PW91 predicts that RuIr (R-3m) has a heat of formation of -0.01 eV per atom.
MACE-MPA-0+D3(BJ) (machine-learned potential) gives wurtzite InP (P63mc) a heat of formation of -0.17 eV per atom. Measurements on InP (sphalerite, F-43m) find a formation enthalpy of -22 kcal/mol, or -0.477 eV/atom (298 K).
PBE predicts that NaLiAg₂In₄S₈ (C2) (remark: doubtful: it includes the strain energy of another functional's geometry) has a heat of formation of -0.65 eV per atom.
rVV10 predicts that PbBr₂ (R-3m) has a heat of formation of -1.18 eV per atom. Experiment gives PbBr2 (PbCl2 type, Pnma) a formation enthalpy of -66.2 kcal/mol (298 K).
LDA gives Cu₆Br₂FI₃ (P31m) a heat of formation of -0.43 eV per atom.
PBEsol predicts that Hf₂ZrSnSi₄O₁₆ (P-4m2) has a heat of formation of -3.03 eV per atom.
r²SCAN gives SiAsPO₇ (P2₁) (remark: doubtful: it includes the strain energy of another functional's geometry) a heat of formation of -1.96 eV per atom.
PBEsol predicts that monoclinic Li₂SO₄ has a heat of formation of -1.99 eV per atom. In experiments on it, the formation enthalpy is -343.33 kcal/mol (β).